Q: What does hybrid DFT (HSE06) give for Li₃CoH₆ (lithium cobalt hydride) (C2/m)?
A: The calculated band gap Eg is 4.5 eV.

Q: What does DFT (r2SCAN) give for ScHfNi₂Ga₄ intermetallic (Amm2)?
A: The V/N is 15 Å³/atom.